DFT results

Task: estimate the optB86b-vdW result for a 6-layer stack of BN in Ab Ca Bc Ca Ab Bc stacking (sites lettered from the bottom, anions in capitals) (remark: not checked against measurements).
Answer: mean electrostatic potential at the atomic positions in layer 2 referenced to that in layer 1 (bottom layer counted first) -117.8 mV, mean electrostatic potential at the atomic positions in layer 3 referenced to that in layer 2 (bottom layer counted first) -139.5 mV, mean electrostatic potential at the atomic positions in layer 4 referenced to that in layer 3 (bottom layer counted first) 141.0 mV, mean electrostatic potential at the atomic positions in layer 5 referenced to that in layer 4 (bottom layer counted first) 144.9 mV and mean electrostatic potential at the atomic positions in layer 6 referenced to that in layer 5 (bottom layer counted first) 117.8 mV